optB86b-vdW predicts that the PtMg2SrGe (100) surface (I4mm) (8.8 Å film) has a WF of 3.60 eV.
DFT-PBEsol gives the CrFrSe2 (11-20) surface (R3m) (3.9 Å film) a WF of 3.05 eV.
BEEF-vdW gives the Zn5Pd4Zr (110) surface (P4/mmm) (4.3 Å film) a WF of 4.60 eV.
HISS gives a (100) film of ZrNb2C2 (about 10 Å thick (on the ordered crystal's own axes), with B for the outermost C) a WF of 4.01 eV.
hybrid DFT (HSE06) predicts that the ZnCuPt2Sc4 (11-20) surface (R-3m) (4.6 Å film) has a WF of 3.55 eV.
DFT-PBEsol gives the Zn2Cu4Y3 (110) surface (C2/m) (7.8 Å film) a WF of 3.59 eV.
hybrid DFT (HSE06) predicts that the Au2Mg4Ca (001) surface (P42/mnm) (8.9 Å film) has a WF of 3.55 eV.
r2SCAN+SOC gives the (001) surface of Hf2Zr2C3 (P-1) (16.8 Å film) a WF of 3.10 eV.
hybrid DFT (HSE06) predicts that the Cr4W3V (110) surface (P4/mmm) (4.2 Å film) has a WF of 4.76 eV.
TM predicts that a sheet of NbS2 (R3m) (1 layer) has a WF of 5.32 eV.
DFT (r2SCAN) gives a slab model of the (11-20) surface of HfMgAs2 (about 8 Å thick (on the ordered crystal's own axes), with Sb for the outermost As) a WF of 4.50 eV.
hybrid DFT (HSE06) gives the Ni3PdGeSi (11-20) surface (P3m1) (4.0 Å film) a WF of 4.99 eV.
r2SCAN+rVV10 predicts that the Ga5Mn2 (100) surface (P4/mbm) (4.3 Å film) has a WF of 4.26 eV.
DFT (LDA) predicts that the (010) surface of Ni2GaGe2 (Pmmn) (8.2 Å film) has a WF of 4.70 eV.
r2SCAN+SOC gives the (100) surface of Au2Ag2SnBi (I4mm) (6.2 Å film) a WF of 4.27 eV.
optPBE-vdW predicts that the ScCaSe2 (110) surface (P4/mmm) (5.6 Å film) has a WF of 2.95 eV.
DFT (r2SCAN) predicts that the AlCoTi (110) surface (Cmcm) (10.9 Å film) has a WF of 3.48 eV.
DFT-PBEsol gives the InTi5 (010) surface (Amm2) (8.8 Å film) a WF of 3.44 eV.
DFT (r2SCAN) gives the Cu3Ag2 (110) surface (P4/nmm) (8.1 Å film) a WF of 4.51 eV.
DFT (r2SCAN) predicts that the InTi8 (100) surface (I4/mmm) (8.9 Å film) has a WF of 3.24 eV.
DFT-PBEsol predicts that the Ag6Pd7 (10-11) surface (R-3m) (13.3 Å film) has a WF of 4.67 eV.
hybrid DFT (HSE06) gives the CrB-type VB (100) surface (4.5 Å film) a WF of 4.11 eV.
DFT-PBEsol predicts that the Pd7V (100) surface (I4/mmm) (5.8 Å film) has a WF of 4.96 eV.
hybrid DFT (HSE06) predicts that the (001) surface of NbNi4 (Imma) (12.2 Å film) has a WF of 4.58 eV.
DFT (LDA) predicts that the Sn3Pt2 (11-20) surface (R-3c) (10.2 Å film) has a WF of 4.26 eV.
r2SCAN+rVV10 gives the CrNb4N5 (001) surface (I4/m) (6.5 Å film) a WF of 3.07 eV.
DFT-PBEsol gives the CdO (001) surface (Pm-3n) (11.4 Å film) a WF of 5.53 eV.
DFT (r2SCAN) predicts that the Zn3Pd (100) surface (I4/mmm) (9.2 Å film) has a WF of 4.45 eV.
SOGGA predicts that the (10-10) surface of Zr2NbCN2 (P-3m1) (11.1 Å film) has a WF of 3.33 eV.
DFT-PBEsol gives the AgRh2Sr6 (11-20) surface (P-31m) (14.7 Å film) a WF of 2.43 eV.
hybrid DFT (HSE06) gives a slab model of the (001) surface of W3Ta2 (about 8 Å thick ({100} on the underlying cubic axes), with Mo for the outermost W) a WF of 3.69 eV.
DFT (r2SCAN) predicts that the NiIr2Ca2 (100) surface (Immm) (6.5 Å film) has a WF of 3.49 eV.